Calculations on an isolated pair of neutral He and In atoms (lowest electronic state found, the interaction energy over the bare nuclei's repulsion) with scalar-relativistic r2SCAN (remark: not checked against measurements) yield a screening function at an interatomic distance of 0.07 Å of 0.566, a screening function at an interatomic distance of 0.1 Å of 0.469, a screening function at an interatomic distance of 0.125 Å of 0.404, a screening function at an interatomic distance of 0.15 Å of 0.353, a screening function at an interatomic distance of 0.2 Å of 0.279 and a screening function at an interatomic distance of 0.25 Å of 0.227.